{"formula": "OH-terminated amorphous SiO2 (4.1 OH nm⁻²)", "case": "reaction O-H* + Ta(NMe2)5 → O-Ta(NMe2)4* + HNMe2 (Ta(NMe2)5 = pentakis(dimethylamido)tantalum), in-plane cell area 1.45 nm², pressure of the gas 10 Pa", "xc": "transition-state theory on HSE06-D3(BJ)//r2SCAN+rVV10", "remark": "r2SCAN+rVV10 missed its lab check on sticking probabilities; a lower path may exist; one patch of a glass that a learned potential made; the slab has a lower form", "activation energy of the reaction from the adsorbed state, from the local Arrhenius slope at 250 °C [eV]": 0.00, "log10 of the rate constant from the adsorbed state in s⁻¹ at 250 °C": 12.8, "log10(k_rev/s⁻¹) at 250 °C": 10.0, "log10 of the reaction probability at 250 °C": 0.0}
{"formula": "F-terminated amorphous Al2O3 (7.2 F nm⁻²)", "case": "reaction MoO2Cl2 → MoO2Cl* + Cl* at a full inhibitor layer of aniline (bound by aniline → aniline*; 0.9 per nm²), in-plane cell area 1.11 nm², pressure of the gas 10 Pa", "xc": "transition-state theory on optB88-vdW//r2SCAN+rVV10", "remark": "not checked against measurements; from a constrained structure, not a true saddle; one patch of a glass that a learned potential made; the constraint may raise the top; the slab has a lower form; with estimated vibrations", "activation energy of the reaction from the adsorbed state, from the local Arrhenius slope at 400 °C [eV]": 0.68, "log10 of the rate constant from the adsorbed state in s⁻¹ at 400 °C": 8.1, "log10 of the site-normalized forward reaction rate in s⁻¹ at 400 °C, treating the reaction as irreversible": 1.8}
{"formula": "amorphous Si3N4 with 4.3 NH2 and 4.3 NH per nm²", "case": "reaction N-H* + Ru(EtCp)2 → N-Ru(EtCp)* + EtCpH (Ru(EtCp)2 = bis(ethylcyclopentadienyl)ruthenium) at a full inhibitor layer of 2,2,6,6-tetramethyl-3,5-heptanedione (enol) (bound by Hthd + NH2* → C11H19O2* + NH3; 1.7 per nm²), less one molecule per cell,, 1.16 nm² cell, gas at 10 Pa", "xc": "transition-state theory on ωB97M-V//r2SCAN+rVV10", "remark": "not checked against measurements; crowded by its periodic images; its edge-sharing tetrahedra may be unusually reactive; one patch of a glass that a learned potential made; the reference layer relaxed to a lower form; the slab has a lower form; with estimated vibrations", "activation energy of the reaction from the adsorbed state, from the local Arrhenius slope at 250 °C [eV]": 2.88, "log10 of the rate constant from the adsorbed state in s⁻¹ at 250 °C": -14.8, "log10 of the site-normalized forward reaction rate in s⁻¹ at 250 °C, treating the reaction as irreversible": -18.4}
{"formula": "bare Ru(0001) surface", "case": "reaction Hf(NMe2)4 → C8H23HfN4* + H* (by C-H scission; Hf(NMe2)4 = tetrakis(dimethylamido)hafnium) at a full inhibitor layer of C6H6 (bound by C6H6 → C6H6*; 2.5 per nm²), less one molecule per cell,, in-plane cell area 1.57 nm², pressure of the gas 10 Pa", "xc": "transition-state theory on r2SCAN+rVV10", "remark": "not checked against measurements; an unconfirmed saddle; the inhibitors move aside, over an unknown barrier; with estimated vibrations", "activation energy of the reaction from the adsorbed state, from the local Arrhenius slope at 250 °C [eV]": 0.72, "log10(A / s⁻¹) for the reaction from the adsorbed state at 250 °C": 13.1, "log10 of the rate constant from the adsorbed state in s⁻¹ at 250 °C": 6.2, "log10 of the reaction probability at 250 °C": -6.1}